Calculated properties

Crystal	Symmetry	Theory	net magnetic moment μ [μB per atom]
AgZn₅C₃	P-3, #147	r2SCAN	0.0